DFT results

formula	symmetry	case	functional	remark	result
monoclinic Cd5S2Se3	C2, #5	neutral antisite S on the Se sublattice (SSe) (site 2 of 2), 40 atoms per supercell, pure elements as reference	r²SCAN	-	ΔE_f -0.1 eV
monoclinic K2H2MnOF5	P2_1/m, #11	neutral Mn self-interstitial (Mn_i), 44 atoms per supercell, pure elements as reference	GGA-PBEsol	not the ground state; doubtful	ΔE_f 1.1 eV
rhombohedral In7AlAs8	R3m, #160	-	GGA-PBEsol	-	calculated energy gap between occupied and unoccupied states 0.000 eV
orthorhombic Tm2Ni2Al	Immm, #71	-	PBEsol+SOC	-	DOS within ~0.2 eV of E_F 4.033 states/eV per atom; largest local magnetic moment (spin contribution) 1.175 μB; maximum absolute local orbital moment 2.243 μB